Computed values

triclinic BaZnP2O7 [P-1], on the r2SCAN+D4 structure
functional: r²SCAN
remark: of the electrons alone, at long wavelengths
refractive index: 1.69
birefringence: 0.0437